Computed values

Task: estimate the rev-vdW-DF2 result for the reaction Mo((CH3)3CN)2(N(CH3)2)* → Mo((CH3)3CN)2* + N(CH3)2* on Mo/N-terminated β-Mo2N(001) (remark: this method missed its lab check; the program warned about an electronic state).
Answer: activation barrier from the adsorbed reactant 0.70 eV

Task: estimate the DFT (LDA) result for polar orthorhombic (Pca21) ZrO2 with Gd on 12.5% of the cation sites and F on 6.25% of the anion sites (stress-free, one quasi-random Zr28Gd4O60F4 cell).
Answer: mean static permittivity (at fixed strain) 23.8, static permittivity along the long axis a (at fixed strain) 20.6, static permittivity along b (at fixed strain) 25.2 and static permittivity along the polar axis c (at fixed strain) 25.7

Task: estimate the LAK on r2SCAN geometries result for an O atom (bonded to 1 In and 3 Zn; 3.48 Å from the defect) at an O vacancy holding two H (charge +2; as one H on metal and a hydroxyl; the missing O was bonded to 1 Ga and 2 Zn; nearest metals Ga at 2.1 Å, Zn at 2.2 Å, Zn at 2.5 Å, Zn at 3.3 Å and Ga at 3.9 Å) in reduced-density amorphous InGaZnO4 (ρ = 5.53 g cm⁻³) (remark: such values missed their lab check; a learned potential made the glass).
Answer: quadrupole coupling C_Q of ¹⁷O 1.52 MHz

Task: estimate the optB88-vdW//rev-vdW-DF2 result for an adlayer of Al(CH3) on Pt(111) (1.29 nm² cell) (remark: not checked against measurements).
Answer: mean formation energy per adsorbate (9.3 per nm², against Al(s), CH4(g) and H2(g)) -1.58 eV and mean formation energy per adsorbate (10.1 per nm², against Al(s), CH4(g) and H2(g)) -1.41 eV